Simulation summary

We ran PBEsol on Ge substituting for Co in hcp Co (space group P63/mmc) (4.17% Ge) and found that its density of states within about 0.4 eV of the Fermi level is 1.015 states/eV per atom, its spin polarisation near the Fermi level is -41.76 %, its net spin moment of the cell is 34.66 μB and its largest spin moment on one atom is 1.619 μB. When neutral V_{Ta} in TiTaSn4 (space group I4/mcm) (24-atom cell) is calculated with LDA, the density of states within about 0.4 eV of the Fermi level is 0.694 states/eV per atom. When Br substituting for S (site 1 of 2) in 4Hb-TaS2 (space group P63/mmc) (1 in 24) is calculated with HSE12, the density of states within about 0.4 eV of the Fermi level is 0.421 states/eV per atom. We ran HSE06 on Bi substituting for Ta in TaPd (space group P4/nmm) (1 in 16) and found that its density of states within about 0.4 eV of the Fermi level is 0.368 states/eV per atom. We ran r²SCAN+D3(BJ) on neutral V_{Zr} (next to 1 Sc, 12 Zn and 3 Zr) in ScZr3Zn8 (space group P3m1) (36-atom cell) and found that its density of states within about 0.4 eV of the Fermi level is 0.807 states/eV per atom. We ran r²SCAN+rVV10 on neutral Nb_{Ru} (site 1 of 2) in Nb5Ru3 (space group P4/mmm) (32-atom cell) and found that its density of states within about 0.4 eV of the Fermi level is 0.963 states/eV per atom. When BaLaMn2S5 (space group P4/mmm) is calculated with r2SCAN (remark: not the ground state), the density of states within about 0.4 eV of the Fermi level is 0.154 states/eV per atom, the spin polarisation near the Fermi level is 97.47 % and the largest spin moment on one atom is 4.074 μB. When Sb_{S} (site 6 of 7) in NbW3S7Se (space group P3m1) (1 in 21) is calculated with r²SCAN+D3(BJ), the density of states within about 0.4 eV of the Fermi level is 0.340 states/eV per atom.